DFT-HSE06 run on CsCl-type OsAl, (1 1 0) surface, 12.7 Å slab finished: DOS near EF (about ±0.2 eV) = 0.613 states/eV per atom
DFT (LDA) run on Tl4ZrS4 [C2/m], substitutional P on the S site (2-fold site), sublattice concentration 1/12 (remark: doubtful: it includes the strain energy of another functional's geometry) finished: ΔE_sub = 2.23 eV
r2SCAN+rVV10 run on Ge2BiSb3Te8 [Cm] finished: hole eff. mass (directional harmonic avg.) = 0.275 m_e
DFT-r2SCAN run on Ti2Rh6B [Fm-3m], (1 1 1) surface, 9.0 Å slab finished: surface energy = 2.46 J/m^2
HSEsol run on Ta5Ni4P4 [P-1] finished: DOS near EF (about ±0.4 eV) = 0.250 states/eV per atom
DFT-PBEsol run on MnRh2Ga [Fm-3m] finished: mean atomic volume = 13.3 A^3/atom
DFT-r2SCAN run on CaYS2 [C2/m] finished: computed Eg = 0.00 eV
DFT-HSE06 run on L12 titanium trialuminide, substitutional Bi on the Ti site, sublattice concentration 1/8 finished: DOS near EF (about ±0.4 eV) = 0.450 states/eV per atom
SCAN0 run on Mg4ZnSSe4 [P1] finished: photon energy at which the absorption coefficient reaches 10 μm⁻¹ = 5.449 eV, reflectivity R(λ = 589 nm) = 12.25 %, real refractive index (589 nm) = 2.077, k (589 nm) = 0.000, real refractive index (193 nm) = 2.938, k (193 nm) = 0.928
DFT-r2SCAN run on Ta3Ir4Al [P4/mmm] finished: mean atomic volume = 15.3 A^3/atom
HSE12s run on FePt4Pd, thin (101)-oriented layer, ~11 Å thick, outermost Pt replaced by Co finished: DOS near EF (about ±0.2 eV) = 0.384 states/eV per atom, degree of spin polarisation around EF = -29.37 %, largest on-site spin moment = 3.679 Bohr magnetons
DFT-HSE06 run on Y8C3N [R-3m] finished: bulk modulus B = 75 GPa
DFT-r2SCAN run on RbK3Na2As2 [P3m1] finished: heat of formation = -0.50 eV/atom
PET-OMAD-S+D3(BJ) (machine-learned potential) run on Re2STe3 [P-1] finished: bulk modulus B = 70 GPa
MS0 run on RhAgTe4 [P2/m] finished: DOS near EF (about ±0.4 eV) = 0.336 states/eV per atom
PET-OMat-S (machine-learned potential) run on Ti4MnSe8 [F-43m], (001) surface, 10.4 Å film finished: surface energy = 0.16 J/m^2
DFT-r2SCAN run on IrRh3 [Pm-3m], Au substituting for Rh, 1 in 24 finished: ΔE_sub = 0.91 eV
AM05 run on Sr2Pt3NiAl4 [P-4m2] finished: DOS near EF (about ±0.4 eV) = 0.534 states/eV per atom
DFT-HSE06 run on Mo6SnSe8 [R-3], Sb substituting for Sn, 1 in 4 (remark: doubtful: the cells may differ in a second way, such as a distortion that only some of them made, so their differences needn't come from the stated change) finished: DOS near EF (about ±0.4 eV) = 0.280 states/eV per atom
MACE-MPA-0 (machine-learned potential) run on YPt2Cu [I4/mmm] finished: wavenumber of the lowest-lying optical phonon at the Brillouin zone centre (negative if imaginary) = 84.55 cm^-1
rVV10 run on MnCoGa2 [P4/mmm] finished: DOS near EF (about ±0.4 eV) = 0.565 states/eV per atom, degree of spin polarisation around EF = -19.60 %, largest on-site spin moment = 2.529 Bohr magnetons
DFT-r2SCAN run on SrLaGa2 [P21/m], (0 1 0) surface, 6.5 Å slab finished: workfunction = 2.87 eV
optB88-vdW run on Sr2Pt4Zn3In [P-4m2], neutral Sr-on-Pt antisite (site 1 of 3), 30-atom cell, from the pure elements (remark: doubtful: it includes the strain energy of another functional's geometry) finished: E_form = 2.27 eV
DFT-PBEsol run on HZO [I41md], neutral Zr antisite on the Hf site, 24-atom supercell, referenced to the pure elements finished: E_form = 0.07 eV